When the reaction CH3NHCH* → CH3NHC* + H* on Ru(0001) is calculated with harmonic transition-state theory on r2SCAN+rVV10//rev-vdW-DF2 (remark: the same calculation in rev-vdW-DF2 missed its lab check on barriers), the log10 of the forward rate constant in s⁻¹ (200 °C) is 13.0, the log10 of the forward rate constant in s⁻¹ (300 °C) is 13.1, the log10 of the forward rate constant in s⁻¹ (400 °C) is 13.1 and the log10 of the backward rate constant in s⁻¹ (300 °C, per site at unit coverages) is 5.3.
We ran GGA-PBEsol on wz-AlN:Li,P with 8.33% Li and 8.33% P as percentages of all cation sites (fully relaxed, single Al40Li4P4N48 SQS) (remark: the same calculation in r2SCAN+rVV10 missed its lab check) and found that its optical permittivity perpendicular to c is 4.69 and its optical permittivity along c is 4.99.
When the CF3CF2CO⁻ + F dissociation channel of electron attachment to an isolated C2F5COF molecule (parent molecule: pentafluoropropionyl fluoride) is calculated with r2SCAN-D4//ωB97X-D3(BJ) (remark: not checked against measurements), the thermochemical threshold energy at 0 K is 3.46 eV.
When MgAlSi [Pnma] (r2SCAN structure, axes b < a < c) is calculated with PBEsol + Boltzmann transport with a constant mean free path (remark: the same calculation in r2SCAN missed its lab check; so anisotropic that a polycrystal's value can lie far from the mean), the apparent carrier density from the size of the mean Hall coefficient at 295 K is 4.84 ×10²² cm⁻³ and the Hall mobility at 295 K per nm of mean free path is 0.922 cm²/(V s).
We ran r²SCAN on an O atom (bonded to 3 In; 2.96 Å from the defect) at an O vacancy (charge 0; the missing O was bonded to 4 In; nearest metals In at 1.9 Å, In at 2.1 Å, In at 2.3 Å, In at 3.0 Å and Ga at 3.2 Å) in amorphous In-Ga oxide (In:Ga = 3:1) (remark: not checked against measurements; a learned potential made the glass; it may ionize in a larger cell; with the core hole its sign may differ) and found that its initial-state O 1s binding-energy shift (relative to its element's mean in the defect-free film) is -0.34 eV and its initial-state O 1s binding-energy shift (relative to the same atom without the defect) is -0.05 eV.
We ran binary-encounter-Bethe (BEB) theory on Hartree-Fock orbitals with an ωB97M-V threshold on gaseous MeCpH (name: 1-methylcyclopentadiene) (remark: not checked against measurements) and found that its electron-impact ionization rate coefficient (Maxwellian electrons, kT = 2 eV) is 5.5e-16 m³/s, its electron-impact ionization rate coefficient (Maxwellian electrons, kT = 3 eV) is 3.5e-15 m³/s, its electron-impact ionization rate coefficient (Maxwellian electrons, kT = 5 eV) is 2e-14 m³/s and its electron-impact ionization rate coefficient (Maxwellian electrons, kT = 10 eV) is 9.7e-14 m³/s.
When He/SiO2 (one atom on a pristine free-standing hexagonal bilayer) is calculated with transition-state theory on rev-vdW-DF2 on r2SCAN+rVV10 geometries (remark: not checked against measurements; rough, by a factor of ten or more; no tunnelling), the log10 of the rate of crossing the barrier through the sheet in s⁻¹ (per opening, from the gas at 1 bar, 25 °C) is 5.2 and the log10 of the rate of crossing the barrier through the sheet in s⁻¹ (per opening, from the gas at 1 bar, 400 °C) is 6.4.
We ran GGA-PBEsol on 3-atom Au nucleus on an Ir(111) substrate (before reaction with the surface) (remark: the same calculation in r2SCAN+rVV10 missed its lab check) and found that its energy of the heaped or upright form less the flat-lying form is 0.65 eV.
We ran PBEsol ΔSCF on r2SCAN+rVV10 geometries on a surface Hf atom (bonded to 6 O, and to N of the adsorbate; 1.8 Å below the adsorbate-free surface's top heavy atom; one of 2 alike) beside the adsorbed product of the step O-H* + Zr(NMe2)4 → O-Zr(NMe2)3* + HNMe2 on hydroxylated m-HfO2(-111) slab with 2.3 singly coordinated and 2.3 bridge-bonded OH groups per nm² of surface (adsorbed at a surface density of 0.76 × 10¹⁴ per cm²) (remark: its lab check passed, but had no case like this; its calibration, in a metal, may not carry over; the product may have lower forms; less sure for a transition metal in a compound) and found that its core-level Hf 4f7/2 binding energy (from the vacuum level of the adsorbate-free surface, calibrated to one measured line) is 20.91 eV.
We ran r²SCAN on a Zn atom (bonded to 4 O; 3.37 Å from the defect) at interstitial H (charge -1; as a hydroxyl; nearest metals In at 2.6 Å, Zn at 2.6 Å, Ga at 2.7 Å, In at 2.7 Å and In at 2.7 Å) in amorphous InGaZnO4 (remark: not checked against measurements; a learned potential made the glass; metals trap two of the electrons, and in HSE06 such forms are almost never as stable as charge +1; without the cell's charged background, about 0.2 eV higher per unit of positive charge; with the core hole its sign may differ) and found that its initial-state Zn 1s binding-energy shift (relative to its element's mean in the defect-free film) is 0.40 eV and its initial-state Zn 1s binding-energy shift (relative to the same atom without the defect) is -0.09 eV.
We ran r2SCAN-D4//ωB97X-D3(BJ) on the gas-phase dissociative ionization e⁻ + Si(NMe2)(OMe)3 → Si(NMe2)(OMe)2⁺ + OCH3 + 2 e⁻ (remark: not checked against measurements) and found that its thermochemical threshold energy at 0 K is 10.65 eV.
We ran ωB97M-V//r2SCAN+rVV10 on the reaction OH* + CF3C2H4SH → C3H4F3S* + H2O on amorphous Al2O3 with 7.2×10¹⁴ OH/cm² (cell footprint 1.11 nm²) (remark: not checked against measurements; one patch of a glass that a learned potential made; the slab has a lower form) and found that its reaction energy (from the separated reactants to the adsorbed products) is -0.97 eV, its reaction energy (from the separated reactants to the separated products) is -0.04 eV and its desorption energy of the gaseous product is 0.93 eV.
We ran rev-vdW-DF2 on the reaction CCHCO* → CHC* + CO* on Rh(111) and found that its C-C distance in the transition state (breaking bond) is 2.02 Å, its magnitude of the transition state's imaginary frequency (rigid slab) is 533 cm-1, its net Bader charge on the adsorbate in the transition state is -0.49 e and its zero-point correction to the forward barrier is -0.08 eV.
When the reaction iPr-dad* → CH3CH(CH3)NCHCNCH(CH3)CH3* + H* on Co/Si-terminated CoSi(100) (iPr-dad: 1,4-diisopropyl-1,4-diazabutadiene) is calculated with harmonic transition-state theory on optB88-vdW//rev-vdW-DF2 (remark: the same calculation in rev-vdW-DF2 missed its lab check on barriers), the log10 of the forward rate constant in s⁻¹ (200 °C) is 9.5, the log10 of the forward rate constant in s⁻¹ (300 °C) is 10.2, the log10 of the forward rate constant in s⁻¹ (400 °C) is 10.7, the log10 of the backward rate constant in s⁻¹ (300 °C, per site at unit coverages) is 7.3 and the log10 of the reaction probability per collision from the gas (300 °C) is 0.0.
When the model's 3 Si atoms bonded to three Si and one O in the Si in a stack of SiO2 on (001) silicon (model 3) is calculated with PBEsol on HSE06 geometries (remark: atoms' shifts narrowly missed their lab check; one small model of the interface; the frozen core made Si's shifts 12% too large in test molecules), the mean initial-state Si 2p binding-energy shift (relative to the mean line inside the Si) is 0.34 eV, the lowest initial-state Si 2p binding-energy shift (relative to the mean line inside the Si) is 0.08 eV and the highest initial-state Si 2p binding-energy shift (relative to the mean line inside the Si) is 0.60 eV.
We ran HSE06 (partly with r2SCAN force constants) + T-matrix and Boltzmann transport on As on O's site in α-Ga2O3 [R-3c] (charge -1, no free-carrier scattering, averaged over directions) (remark: the same calculation in r2SCAN missed its lab check on dopants that give free carriers; the defect's scattering is probably a little low) and found that its threshold defect concentration (lowering the lattice thermal conductivity at 300 K by 10%) is 1.9e+19 cm⁻³ and its threshold defect concentration (lowering the lattice thermal conductivity at 300 K by 50%) is 3.5e+20 cm⁻³.
We ran r2SCAN+rVV10 on monoclinic (P21/c) HfO2 with La on 6.25% of the cation sites and F on 3.12% of the anion sites (stress-free, one quasi-random Hf30La2O62F2 cell) and found that its mean Bader charge of La is 2.16 e, its mean Bader charge of Hf is 2.72 e, its mean Bader charge of O is -1.36 e and its mean Bader charge of F is -0.80 e.
We ran r2SCAN+rVV10//rev-vdW-DF2 on the reaction CH3C(O)2CHC(CH3)O* → CH3C(CH)O* + CH3C(O)O* on Cu(111) (remark: not checked against measurements) and found that its reaction energy (each species adsorbed separately) is -0.72 eV.
When In_W in 2H-tungsten(IV) selenide [No. 194] is calculated with DD-RSH-CAM, the distance from the In atom to its nearest neighbour, Se (charge 0) is 2.66 Å, the displacement of the In atom from the lattice site (charge 0) is 0.10 Å, the distance from the In atom to its nearest neighbour, Se (charge -1) is 2.65 Å, the displacement of the In atom from the lattice site (charge -1) is 0.07 Å, the distance from the In atom to its nearest neighbour, Se (charge -2) is 2.63 Å and the displacement of the In atom from the lattice site (charge -2) is 0.10 Å.
We ran HSE06-D3(BJ)//r2SCAN+rVV10 with a ωB97M-V cluster correction on the reaction SiHCl3(g) → SiHCl2* + Cl* (dissociative adsorption) at the two atoms of one dimer (bare Si and bare Si) on otherwise H-passivated Si(001)-2×1 surface (cell cross-section 2.36 nm² parallel to the surface) (remark: r2SCAN+rVV10 missed its lab check on barriers) and found that its activation barrier (from the adsorbed state) is 0.20 eV, its transition-state energy (relative to the separated reactants) is -0.29 eV, its reverse barrier is 2.25 eV and its overall barrier (largest rise from any state to a later one) is 0.20 eV.
When a surface O atom (bonded to Si, and to Si of the adsorbate; 0.3 Å below the adsorbate-free surface's top heavy atom; one of 2 alike) beside the adsorbed product of the step O-H* + O-Si(OEt)3* → (O)2Si(OEt)2* + EtOH (earlier: Si(OEt)4 binds at O-H and loses OEt as EtOH) on a-SiO2 with OH coverage of 4.1 nm⁻² (adsorbed at a surface density of 0.69 × 10¹⁴ per cm²) is calculated with r2SCAN ΔSCF on r2SCAN+rVV10 geometries (remark: its lab check passed, but had no case like this; one small patch, and a learned potential made the glass; the surface is metastable, as it has a lower form; the product may have lower forms), the core-level O 1s binding energy (from the vacuum level of the adsorbate-free surface, calibrated to one measured line) is 538.27 eV, the core-level O 1s binding-energy shift (relative to the substrate's own line) is 0.06 eV, the initial-state part of the O 1s shift (relative to the substrate's own line) is -0.07 eV and the final-state (screening) part of the O 1s shift (relative to the substrate's own line) is 0.13 eV.
When SiCl3N(C(CH3)(NCH3))(CH3)(a) fragmentation to SiCl2N(C(CH3)(NCH3))(CH3)(a) + Cl(a) on (111)-oriented CoSi2 with a terminating layer of Si is calculated with rev-vdW-DF2 (remark: this method missed its lab check; a lower, chelated state may have been missed; the saddle is mainly another motion than the bond's breaking), the activation barrier from the adsorbed reactant is 0.80 eV.
When an O atom (bonded to 1 In, 2 Ga and 1 Zn; to 2 In, 2 Ga and 1 Zn without the defect; 2.80 Å from the defect) at an O vacancy holding one H (charge -1; as H on metal; the missing O was bonded to 2 In and 1 Ga; nearest metals Ga at 1.7 Å, In at 2.1 Å, Zn at 2.7 Å, In at 3.4 Å and Zn at 3.5 Å) in amorphous indium gallium zinc oxide with an atomic ratio of In:Ga:Zn = 4:2:3 is calculated with r²SCAN (remark: not checked against measurements; a learned potential made the glass; it may ionize in a larger cell; metals trap two of the electrons, and in HSE06 such forms are almost never as stable as charge +1; includes a lasting rearrangement of the glass; without the cell's charged background, about 0.2 eV higher per unit of positive charge; with the core hole its sign may differ), the initial-state O 1s binding-energy shift (relative to its element's mean in the defect-free film) is -0.39 eV and the initial-state O 1s binding-energy shift (relative to the same atom without the defect) is -0.19 eV.
We ran rev-vdW-DF2 on Al atom occupying the N lattice site of a freestanding h-BN single layer (remark: the same atoms are lower as another defect; such values missed their lab check) and found that its transition level above valence band (+1/0) is 0.72 eV, its transition level relative to the vacuum level (+1/0) is -5.25 eV, its transition level above valence band (0/-1) is 3.67 eV and its transition level relative to the vacuum level (0/-1) is -2.30 eV.